1. a-Al<sub>2</sub>O<sub>3</sub> (7.2 OH/nm²), reaction O-H* + Mo(NtBu)2(NMe2)2 → O-Mo(NtBu)2(NMe2)* + HNMe2 (Mo(NtBu)2(NMe2)2 = bis(tert-butylimido)bis(dimethylamido)molybdenum) at a full inhibitor layer of ethanol (bound by EtOH + OH* → C2H5O* + H2O; 5.4 per nm²), cell footprint 1.11 nm²: optB88-vdW//r2SCAN+rVV10 (remark: not checked against measurements; a surface atom is drawn up, over an unknown barrier; one patch of a glass that a learned potential made; the separated products may be too high; the slab has a lower form) reaction energy between isolated reactants and isolated products 0.84 eV
2. the reaction Al(N(CH3)2)Br2* → AlBr2* + N(CH3)2* on Al-terminated γ-TiAl(110): r2SCAN+rVV10//rev-vdW-DF2 (remark: this method puts whole depositions too far uphill; the slab's lower magnetic state isn't used) reaction energy E<sub>rxn</sub>, non-interacting separate adsorbates 0.37 eV
3. elementary step SiI<sub>3</sub>CH<sub>3</sub>* + * → SiI<sub>2</sub>CH<sub>3</sub>* + I* on Cu(111): r2SCAN+rVV10//rev-vdW-DF2 (remark: not checked against measurements) reaction energy E<sub>rxn</sub>, non-interacting separate adsorbates -0.72 eV
4. clean (0001) facet of Ru, reaction [C2H2N3]H* + HfCl4 → [C2H2N3]HfCl3* + HCl at a full inhibitor layer of 1,2,4-triazole (bound by triazole → C2H3N3*; 3.8 per nm²), cell footprint 1.57 nm²: optB88-vdW//r2SCAN+rVV10 (remark: not checked against measurements) reaction energy between isolated reactants and isolated products -0.60 eV